Simulation summary

O vacancy whose neighbors include 2 N in place of 2 O, near the interface of a-HfO2 on a-In2O3, 1.3 Å into the amorphous In2O3 from interface 1 / HISS (remark: one site in one model; shallow levels aren't counted; the defect moves or rebonds away from this site; a more oxidized form may be more stable) / stable charge state at the VBM of amorphous In2O3: 6 e